First-principles data

| crystal | symmetry | system | functional | r2SCAN E$_{ads}$(H$_{2}$, molecular) [eV] |
|---|---|---|---|---|
| TiGaGe | Cmcm | (010) surface | DFT-r2SCAN | -0.31 |
| Bi4SeS5 | C2/m | (201) surface | DFT-r2SCAN | -0.07 |
| Ca$_{2}$Ga$_{2}$O$_{5}$ (010) surface | Ima2, #46 | - | DFT-r2SCAN | -0.12 |
| chalcopyrite MgSiP2 | I-42d | (110) surface | DFT-r2SCAN | -0.14 |
| rutile TiO$_{2}$ (100) surface | P4$_{2}$/mnm, #136 | - | DFT-r2SCAN | -0.10 |
| MgZn$_{2}$S$_{3}$ (010) surface | Cmc2$_{1}$, #36 | - | DFT-r2SCAN | -0.17 |
| Na$_{2}$Gd$_{2}$Sb$_{2}$Se$_{9}$ (001) surface | C2/m, #12 | - | DFT-r2SCAN | -0.09 |
| UCo$_{2}$Si$_{2}$ (103) surface | I4/mmm, #139 | - | DFT-r2SCAN | -0.17 |
| ferroelectric LiTaO$_{3}$ (11$\bar{2}$0) surface | - | - | DFT-r2SCAN | -0.17 |
| YSc2O4 | Pm | (001) surface | DFT-r2SCAN | -0.19 |
| MgZn$_{3}$O$_{4}$ (010) surface | Cm, #8 | - | DFT-r2SCAN | -0.20 |
| LaPdSn$_{2}$ (131) surface | Cmcm, #63 | - | DFT-r2SCAN | -0.14 |
| Ce$_{3}$SiI$_{3}$ (110) surface | I4$_{1}$32, #214 | - | DFT-r2SCAN | -0.20 |
| monoclinic SrNb$_{2}$O$_{6}$ (101) surface | - | - | DFT-r2SCAN | -0.13 |
| HgZnS2 | R3m | (11-20) surface | DFT-r2SCAN | -0.06 |
| Nb$_{2}$C (0001) surface | P$\bar{3}$m1, #164 | - | DFT-r2SCAN | -0.62 |